First-principles data

Task: estimate the PBEsol + dilute-defect thermodynamics result for the Al vacancy (V(Al)) in Al5W (P6322, No. 182) (site of multiplicity 2 and symmetry 3.2, lowest such form found) (remark: the same calculation in r2SCAN missed its lab check on diffusion in compounds).
Answer: effective (Arrhenius) formation energy at 300 °C (stoichiometric crystal) 1.68 eV, effective (Arrhenius) formation energy at 300 °C (0.2 at.% excess Al) 1.93 eV and effective (Arrhenius) formation energy at 300 °C (0.2 at.% excess W) 1.43 eV

Task: estimate the DD-PBE0 result for chlorine interstitial in a-In2O3 (at a site where it rests at charge -1 as a chloride ion, with Cl bonded to In at 2.52 Å, In at 2.68 Å, In at 2.81 Å, Fermi level at the conduction band minimum, against ½Cl2) (remark: a learned potential made the glass; not checked against measurements; one site in one model; includes a lasting rearrangement of the glass).
Answer: formation energy (charge -1) -0.10 eV

Task: estimate the r2SCAN meta-GGA result for V solute atom at an Ag lattice site, coherent TB on (111), in Ag (Fm-3m, No. 225).
Answer: Bader charge of V (on the site nearest the fault plane) 0.94 e, distance from V to its nearest atom (on the site nearest the fault plane) 2.895 Å, Bader charge of V (far from the fault) 0.94 e, distance from V to its nearest atom (far from the fault) 2.893 Å and relaxation volume (far from the fault) -0.9 Å³

Task: estimate the r2SCAN meta-GGA result for an ordered alloy with bismuth at a site fraction x = 1/16 on the silicon sublattice of Si (Fd-3m, No. 227) (neutral Si15Bi cell of symmetry F-43m, in tension along [111], other stresses relaxed).
Answer: transverse strain (perpendicular to the load and to [1-10], at 15% tensile strain) -2.0 %, transverse strain (perpendicular to the load and to [1-10], at 16% tensile strain) -2.0 %, transverse strain (perpendicular to the load and to [1-10], at 17.5% tensile strain) -2.0 % and transverse strain (perpendicular to the load and to [1-10], at 20% tensile strain) -2.0 %

Q: What does optB88-vdW//rev-vdW-DF2 give for adsorbed layer of N atoms on Si-terminated tetragonal WSi2(112) (1.24 nm² cell) (remark: not checked against measurements; the surface itself rearranges)?
A: The mean formation energy per adsorbate (4.8 per nm², against N2(g)) is -0.99 eV, the mean formation energy per adsorbate (7.2 per nm², against N2(g)) is -0.96 eV and the mean formation energy per adsorbate (9.6 per nm², against N2(g)) is -0.87 eV.

Q: What does ωB97M-V//r2SCAN+rVV10 give for hexafluoroacetylacetone (enol) adsorbed on a free monolayer of MoS2 (coverage 0.72 per nm², intact) (remark: not checked against measurements)?
A: The adsorption energy (negative if bound) is -0.66 eV.

Task: estimate the harmonic transition-state theory on r2SCAN+rVV10//rev-vdW-DF2 result for the reaction TiCpCl* → TiCl* + (Cp)* on Si-terminated C54-TiSi2(111) precovered with 8.8 Si per nm² (1.36 nm² cell) (remark: the same calculation in rev-vdW-DF2 missed its lab check on clean surfaces' barriers; the saddle is mainly another motion than the bond's breaking).
Answer: log10 of the forward rate constant in s⁻¹ (200 °C) -0.4, log10 of the forward rate constant in s⁻¹ (300 °C) 2.0, log10 of the forward rate constant in s⁻¹ (400 °C) 3.7 and log10 of the backward rate constant in s⁻¹ (300 °C, per site at unit coverages) 8.9

Task: estimate the rev-vdW-DF2 result for Hhfac adsorbed on Rh(211) (Hhfac: hexafluoroacetylacetone (enol)).
Answer: zero-point energy change on adsorption -0.02 eV, net Bader charge on the adsorbate -0.66 e, work function change on adsorption (one adsorbate per 1.78 nm²) 0.18 eV and highest harmonic wavenumber of the adsorbate 3072 cm-1

Q: What does scalar-relativistic r2SCAN give for an isolated Cr⁰–Pb⁰ atom pair (lowest electronic state found, positive if the Pb end is positive)?
A: The dipole moment (1.3 Å apart) is -2.02 D, the dipole moment (1.4 Å apart) is -1.98 D, the dipole moment (1.5 Å apart) is -0.65 D, the dipole moment (1.6 Å apart) is -0.97 D, the dipole moment (1.8 Å apart) is -1.56 D and the dipole moment (2 Å apart) is -2.01 D.

Q: What does HSE06 hybrid DFT give for the B-vacancy pair (B(Si)–V(N)) in β-Si3N4 (charge -1, spin 1/2, on the N site with 3 Si at a mean 1.73 Å, about Cs symmetry, nucleus: N with 3 Si at 1.71 to 1.81 Å, 1.81 Å from the atom with the most spin, mean of 2 alike) (remark: this charge is never the stable one)?
A: The isotropic ¹⁴N hyperfine coupling a is 9.18 MHz, the axial ¹⁴N hyperfine coupling b (A∥ = a + 2b) is 0.58 MHz, the quadrupole coupling eQVzz/h of ¹⁴N is -2.29 MHz, the field-gradient asymmetry η is 0.15, the net spin on the atom (in its Voronoi cell) is 0.013 electrons and the net s spin on the atom (in its PAW sphere) is 0.003 electrons.

Q: What does RPBE ΔSCF on r2SCAN+rVV10 geometries give for an N atom (bonded to 2 C and Zr, and to Al of the surface) of intact adsorbed ZrCp(NMe2)3 on clean RuAl(110) (coverage 1.00 per nm²) (remark: not checked against measurements)?
A: The core-level N 1s binding-energy shift (relative to N bonded to 2 C and Zr in gaseous ZrCp(NMe2)3, after adding the adsorbate-free surface's work function) is 0.13 eV.

Task: estimate the r2SCAN+rVV10 result for bismuth cluster (n = 4) on a monolayer WSe2 support (lowest form found, unreacted with the surface) (remark: this method missed its lab check).
Answer: binding energy per atom against isolated adatoms (positive if bound) 1.84 eV, energy to detach one atom as an isolated adatom 3.15 eV, binding energy per atom against free atoms (positive if bound) 2.13 eV and energy to split into adsorbed clusters of 2 and 2 atoms 3.24 eV

Task: estimate the ωB97M-V//ωB97X-D3(BJ) result for gaseous Te(NMe2)2 (name: bis(dimethylamido)tellurium) (remark: not checked against measurements).
Answer: vertical ionization energy 7.93 eV, adiabatic ionization energy 7.13 eV, adiabatic electron affinity 0.40 eV and anion vertical detachment energy 1.77 eV

Task: estimate the r2SCAN meta-GGA result for a Ga atom (neighbours O at 1.84, 1.85 and 1.96 Å; nearest metal Ga at 2.88 Å; 1.8 Å from the defect) with the most spin in its sphere at an O vacancy (charge +1; the missing O was bonded to 1 In and 2 Ga; nearest metals Ga at 1.8 Å, In at 2.3 Å, Ga at 2.6 Å, Ga at 3.4 Å and Ga at 3.8 Å) in amorphous indium gallium zinc oxide with an atomic ratio of In:Ga:Zn = 2:3:1 (remark: a learned potential made the glass; this form is never the stable one in HSE06).
Answer: net s spin on the atom (in its PAW sphere) 0.126 electrons, net p spin on the atom (in its PAW sphere) 0.101 electrons and net d spin on the atom (in its PAW sphere) 0.004 electrons

Q: What does r2SCAN + T-matrix give for Bi substituting for Al in wurtzite AlN (P6_3mc) (charge +2) (remark: not checked against measurements; the defect's scattering is probably a little low; a weak resonance can come from the cell's size)?
A: The resonant phonon-scattering frequency is 3.0 THz.

Task: estimate the r2SCAN on r2SCAN+rVV10 geometries result for the reaction Si-O + H2O → Si-OH + H-O of one molecule with one Si-O bond in organosilicate glass (SiCOH) with one methyl group to each Si (modelled as Si22C22O33H66) (at one 1.62 Å bond picked for a low transition state, with the attacked Si bonded to 3 O and 1 C, and the leaving O to 2 Si at an angle of 152° to the bond) (remark: barely checked against measurements; the glass is a bond-switching model; probably about 0.2 eV too low, to judge by coupled cluster on molecules).
Answer: transition-state energy (relative to the free gas and the empty glass) 1.19 eV and activation barrier (from the molecule's lowest state beside the bond) 1.29 eV

Task: estimate the a collision-limit estimate on PBE0-D3(BJ) result for the gas-phase reaction ClF3 → ClF2 + F (remark: not checked against measurements).
Answer: log10 of an upper bound on the high-pressure rate constant in s⁻¹ (200 °C) -3.1, log10 of an upper bound on the high-pressure rate constant in s⁻¹ (300 °C) 0.5 and log10 of an upper bound on the high-pressure rate constant in s⁻¹ (400 °C) 3.0

Task: estimate the RPBE on r2SCAN+rVV10 geometries result for isolated yttrium atom on a free-standing hexagonal BN monolayer with a quadruple vacancy, formed by removing one B atom and the three atoms bonded to it (remark: the same calculation in r2SCAN+rVV10 missed its lab check).
Answer: binding energy (at its deepest site, against the free atom, positive if bound) 1.96 eV, energy relative to the free atom (at the transition state for passing through) -1.85 eV, energy relative to an adatom on the pristine sheet (at its deepest site) -2.01 eV and energy relative to an adatom on the pristine sheet (at the transition state for passing through) -1.90 eV

Task: estimate the r2SCAN meta-GGA result for Co in hcp Ru at the symmetric tilt grain boundary with boundary plane (11-23) and rotation axis [1-100] (one solute atom per 0.83 nm²) (remark: not checked against measurements; the host has moments that may be an artifact).
Answer: free-surface segregation energy from a substitutional site in bulk Ru (negative if bound) (solute left where the cleavage finds it) -0.78 eV

Q: What does PBEsol at r2SCAN's lattice give for the B interstitial (B(i)) in alpha-quartz SiO2 (charge +3, C2 symmetry, local vibrational mode: the highest of 4, in a phonon gap) (remark: its lab check passed, but had no case like this)?
A: The harmonic wavenumber is 965 cm-1.

Task: estimate the binary-encounter-Bethe (BEB) theory on Hartree-Fock orbitals with an ωB97M-V threshold result for gaseous HfClBr3 (name: tribromochlorohafnium) (remark: not checked against measurements; Hartree-Fock's electronic state may differ from DFT's).
Answer: total electron-impact ionization cross section at 12 eV 0.173 Å², total electron-impact ionization cross section at 15 eV 2.48 Å², total electron-impact ionization cross section at 20 eV 7.31 Å², total electron-impact ionization cross section at 30 eV 12.9 Å², total electron-impact ionization cross section at 50 eV 16.9 Å² and total electron-impact ionization cross section at 70 eV 17.5 Å²

Task: estimate the transition-state theory on HSE06-D3(BJ)//r2SCAN+rVV10 result for the reaction Hf(OtBu)4 → Hf(OtBu)3* + OtBu* (Hf(OtBu)4 = tetrakis(tert-butoxo)hafnium) on a-HfO2 (6.7 OH/nm²) (2.39 nm² cell, gas at 10 Pa) (remark: r2SCAN+rVV10 missed its lab check on sticking probabilities; a higher saddle may lie on the way; an approximate top, which may be no true saddle; one patch of a glass that a learned potential made; with estimated vibrations).
Answer: log10 of the rate constant of the reaction from the adsorbed state in s⁻¹ (250 °C) 3.2

Task: estimate the DFT-LDA result for antipolar orthorhombic (Pbca) ZrO2 (stress-free) (remark: not checked against measurements).
Answer: energy relative to the polar Pca21 phase -13.2 meV per formula unit

Q: What does ωB97X-D3(BJ) give for the gas-phase abstraction TiF4 + SiCl3 → TiF3 + SiCl3F?
A: The reaction entropy at 298 K and 1 bar is 6.6 J/(mol K) and the zero-point contribution to the reaction enthalpy is 0.1 kJ/mol.